Ag₂Cu₂TeO₆ (C2/m), at 300 K | r2SCAN | cubic anharmonicity of the forces at classical thermal amplitudes as a percentage of the harmonic term: 17 | percentage of the inverse lifetime of heat-carrying phonons due to four-phonon collisions: 20 | percentage of lattice thermal conductivity from wave-like tunnelling: 6
WAl₄ (Cm), at 300 K | r2SCAN | cubic anharmonicity of the forces at classical thermal amplitudes as a percentage of the harmonic term: 14 | percentage of the inverse lifetime of heat-carrying phonons due to four-phonon collisions: 4 | percentage of lattice thermal conductivity from wave-like tunnelling: 7
Ca₂SnI₆ (P-31m), at 300 K | r2SCAN+rVV10 | cubic anharmonicity of the forces at classical thermal amplitudes as a percentage of the harmonic term: 26 | percentage of the inverse lifetime of heat-carrying phonons due to four-phonon collisions: 19 | percentage of lattice thermal conductivity from wave-like tunnelling: 8
Ba₂NiIrO₆ (Fm-3m), at 300 K | r2SCAN+U | cubic anharmonicity of the forces at classical thermal amplitudes as a percentage of the harmonic term: 16 | percentage of the inverse lifetime of heat-carrying phonons due to four-phonon collisions: 7 | percentage of lattice thermal conductivity from wave-like tunnelling: 3
Ca4NiO6 (R-3c), at 600 K | r2SCAN+U | cubic anharmonicity of the forces at classical thermal amplitudes as a percentage of the harmonic term: 21 | percentage of the inverse lifetime of heat-carrying phonons due to four-phonon collisions: 11 | percentage of lattice thermal conductivity from wave-like tunnelling: 26
CaFeO2Cl (C2/m), at 300 K | r2SCAN+U | cubic anharmonicity of the forces at classical thermal amplitudes as a percentage of the harmonic term: 18 | percentage of the inverse lifetime of heat-carrying phonons due to four-phonon collisions: 10 | percentage of lattice thermal conductivity from wave-like tunnelling: 6
δ′-niobium mononitride, at 300 K | r2SCAN | cubic anharmonicity of the forces at classical thermal amplitudes as a percentage of the harmonic term: 10 | percentage of the inverse lifetime of heat-carrying phonons due to four-phonon collisions: 6 | percentage of lattice thermal conductivity from wave-like tunnelling: 0.00
MnTiO3 (Cmcm), at 300 K | r2SCAN+U | cubic anharmonicity of the forces at classical thermal amplitudes as a percentage of the harmonic term: 15 | percentage of the inverse lifetime of heat-carrying phonons due to four-phonon collisions: 23 | percentage of lattice thermal conductivity from wave-like tunnelling: 6
CoAuS₂ (P6₃/mmc), at 600 K | r2SCAN | cubic anharmonicity of the forces at classical thermal amplitudes as a percentage of the harmonic term: 21 | percentage of the inverse lifetime of heat-carrying phonons due to four-phonon collisions: 19 | percentage of lattice thermal conductivity from wave-like tunnelling: 1
Hg₂Ge₂As₃P (C2), at 600 K | r2SCAN+rVV10 | cubic anharmonicity of the forces at classical thermal amplitudes as a percentage of the harmonic term: 27 | percentage of the inverse lifetime of heat-carrying phonons due to four-phonon collisions: 41 | percentage of lattice thermal conductivity from wave-like tunnelling: 20
NbRuSb half-Heusler, at 600 K | r2SCAN | cubic anharmonicity of the forces at classical thermal amplitudes as a percentage of the harmonic term: 17 | percentage of the inverse lifetime of heat-carrying phonons due to four-phonon collisions: 7 | percentage of lattice thermal conductivity from wave-like tunnelling: 1
Mg3InGaO6 (R3m), at 300 K | r2SCAN | cubic anharmonicity of the forces at classical thermal amplitudes as a percentage of the harmonic term: 17 | percentage of the inverse lifetime of heat-carrying phonons due to four-phonon collisions: 9 | percentage of lattice thermal conductivity from wave-like tunnelling: 1
Mo₉Se₁₁ (P6₃/m), at 600 K | r2SCAN | cubic anharmonicity of the forces at classical thermal amplitudes as a percentage of the harmonic term: 24 | percentage of the inverse lifetime of heat-carrying phonons due to four-phonon collisions: 5 | percentage of lattice thermal conductivity from wave-like tunnelling: 16
sigma-nickel diphosphate, at 600 K | r2SCAN+U | cubic anharmonicity of the forces at classical thermal amplitudes as a percentage of the harmonic term: 18 | percentage of the inverse lifetime of heat-carrying phonons due to four-phonon collisions: 23 | percentage of lattice thermal conductivity from wave-like tunnelling: 33
BiRuSe (P21/c), at 600 K | r2SCAN | cubic anharmonicity of the forces at classical thermal amplitudes as a percentage of the harmonic term: 19 | percentage of the inverse lifetime of heat-carrying phonons due to four-phonon collisions: 4 | percentage of lattice thermal conductivity from wave-like tunnelling: 2
Sb₂Si₃O₉ (P6₃/m), at 300 K | r2SCAN+rVV10 | cubic anharmonicity of the forces at classical thermal amplitudes as a percentage of the harmonic term: 13 | percentage of the inverse lifetime of heat-carrying phonons due to four-phonon collisions: 18 | percentage of lattice thermal conductivity from wave-like tunnelling: 13
ZnMnSnO₄ (P4₁22), at 600 K | r2SCAN+U | cubic anharmonicity of the forces at classical thermal amplitudes as a percentage of the harmonic term: 23 | percentage of the inverse lifetime of heat-carrying phonons due to four-phonon collisions: 12 | percentage of lattice thermal conductivity from wave-like tunnelling: 20
InAl₄Sb₅ (Imm2), at 300 K | r2SCAN+rVV10 | cubic anharmonicity of the forces at classical thermal amplitudes as a percentage of the harmonic term: 17 | percentage of the inverse lifetime of heat-carrying phonons due to four-phonon collisions: 14 | percentage of lattice thermal conductivity from wave-like tunnelling: 1
germanium monoselenide (GeSe) (R-3m), at 300 K | r2SCAN+rVV10 | cubic anharmonicity of the forces at classical thermal amplitudes as a percentage of the harmonic term: 20 | percentage of the inverse lifetime of heat-carrying phonons due to four-phonon collisions: 7 | percentage of lattice thermal conductivity from wave-like tunnelling: 2
Cu₆SnWS₈ (F-43m), at 600 K | r2SCAN | cubic anharmonicity of the forces at classical thermal amplitudes as a percentage of the harmonic term: 28 | percentage of the inverse lifetime of heat-carrying phonons due to four-phonon collisions: 24 | percentage of lattice thermal conductivity from wave-like tunnelling: 7
GaSnAsO₆ (P-31c), at 600 K | r2SCAN | cubic anharmonicity of the forces at classical thermal amplitudes as a percentage of the harmonic term: 17 | percentage of the inverse lifetime of heat-carrying phonons due to four-phonon collisions: 4 | percentage of lattice thermal conductivity from wave-like tunnelling: 7
CuMoO₃F₂ (P2₁/m), at 300 K | r2SCAN | cubic anharmonicity of the forces at classical thermal amplitudes as a percentage of the harmonic term: 15 | percentage of the inverse lifetime of heat-carrying phonons due to four-phonon collisions: 16 | percentage of lattice thermal conductivity from wave-like tunnelling: 19
SrTb₂S₄ (Pnma), at 600 K | r2SCAN | cubic anharmonicity of the forces at classical thermal amplitudes as a percentage of the harmonic term: 25 | percentage of the inverse lifetime of heat-carrying phonons due to four-phonon collisions: 15 | percentage of lattice thermal conductivity from wave-like tunnelling: 22
potassium neodymium double tungstate (KNdW₂O₈) (C2/m), at 300 K | r2SCAN | cubic anharmonicity of the forces at classical thermal amplitudes as a percentage of the harmonic term: 14 | percentage of the inverse lifetime of heat-carrying phonons due to four-phonon collisions: 6 | percentage of lattice thermal conductivity from wave-like tunnelling: 10